Calculated properties

compound	system	theory	remark	result
gaseous GaMe2(StBu)	name: (tert-butanethiolato)dimethylgallium	binary-encounter-Bethe (BEB) theory on Hartree-Fock orbitals with an ωB97M-V threshold	this method missed its lab check	peak total electron-impact ionization cross section 23.1 Å²
PtSSe/SnS2 heterobilayer (PtSSe on top, ordered S-Pt-Se from the bottom) under interlayer sliding from AbC AcB to AbC BaC stacking	stacking listed bottom to top, anions in uppercase, layers strained to a common in-plane lattice constant	rev-vdW-DF2	not checked against measurements	lattice constant 3.651 Å; change in the electrostatic potential step (vacuum above minus below) -212.5 mV; switchable 2D polarization (half the magnitude of the change in the vertical dipole per area) 0.941 pC/m
In-Ga-O in the amorphous phase (In:Ga at. ratio 2:1)	Ga atom (neighbours O at 1.82, 1.85, 2.09 and 2.10 Å; H at 1.55 Å; nearest metal In at 3.20 Å; 1.55 Å from the defect) at an O vacancy holding one H (charge -1; as H on metal; the missing O was bonded to 1 In and 2 Ga; nearest metals Ga at 1.7 Å, Ga at 1.9 Å, In at 1.9 Å, In at 3.2 Å and In at 3.3 Å)	LAK ΔSCF on r2SCAN geometries	not checked against measurements; a learned potential made the glass; it may ionize in a larger cell; metals trap two of the electrons, and in HSE06 such forms are almost never as stable as charge +1; without the cell's charged background, about 0.2 eV higher per unit of positive charge	core-level Ga 2p binding-energy shift (relative to its element's mean in the defect-free film) -0.40 eV
P diffusing along the Σ11 (113)[1-10] STGB of fcc Rh	-	GGA-PBEsol	the same calculation in r2SCAN missed its lab check	energy of the substitutional P above the most stable state of P there 0.00 eV; energy of the pair of substitutional P and a vacancy on Rh sites above the most stable state of P there 1.29 eV; energy of the P interstitial or interstitialcy above the most stable state of P there 0.05 eV